Crystal; Case; Functional; Remark; Result
bare Cu(111); C atom (bonded to H, O and 2 C) of intact adsorbed iPrOH, coverage 1.14 per nm²; PBEsol ΔSCF on r2SCAN+rVV10 geometries; -; C 1s binding energy (referenced to the Fermi level, calibrated to one measured line) 286.36 eV
bare monoclinic-phase HfO2 (-111) substrate; "C atom (in C3H10NSi; bonded to 3 H and Si; one of 3 alike) of reacted SiMe3(NHSiMe3) (split into C3H9Si (on O) and C3H10NSi (on Hf)), coverage 0.76 per nm²"; HSE06 ΔSCF on r2SCAN+rVV10 geometries; "its lab check passed, but had no case like this; other products may be lower"; C 1s binding energy (referenced to the vacuum level of the adsorbate-free surface, calibrated to one measured line) 289.16 eV
a-Al2O3 (7.2 OH/nm²); "C atom (bonded to H and 2 C; one of 3 alike) of intact adsorbed pyridine, coverage 0.90 per nm²"; PBEsol ΔSCF on r2SCAN+rVV10 geometries; "one small patch, and a learned potential made the glass; the surface is metastable, as it has a lower form"; C 1s binding energy (referenced to the vacuum level of the adsorbate-free surface, calibrated to one measured line) 291.03 eV
CH3-functionalized a-SiO2 with 4.1 Si-CH3 sites per nm²; "C atom (in a molecule with no bond to the surface; bonded to 3 H and N; one of 8 alike) of intact adsorbed Sn(NMe2)4, coverage 0.69 per nm²"; HSE06 ΔSCF on r2SCAN+rVV10 geometries; "its lab check passed, but had no case like this; one small patch, and a learned potential made the glass"; C 1s binding energy (referenced to the vacuum level of the adsorbate-free surface, calibrated to one measured line) 290.42 eV